Calculated properties

Th at the Σ3 (111)[1-10] symmetric tilt grain boundary in fcc Ir, most stable site, one solute atom per 0.77 nm² by r²SCAN -> nearest Ir neighbour distance from the Th solute 2.79 Å, Bader charge of the thorium solute 1.68 e, V_Voronoi of the Th solute 15.7 Å³